Computed values

1. α-cristobalite SiO2(101) with 4.9 single silanols per nm², band of the antisymmetric Si-O stretch of O bonded to two Si (2 modes per cell) at the reacting site after the step O-H* + SiPh(OMe)3 → O-SiPh(OMe)2* + MeOH, 1.6 nm² cell: r2SCAN+rVV10 (remark: such values missed their lab check in r2SCAN+rVV10; the product may have lower forms) harmonic vibrational frequency (intensity-weighted average) 1158 cm⁻¹, harmonic frequency with H replaced by D 1154 cm⁻¹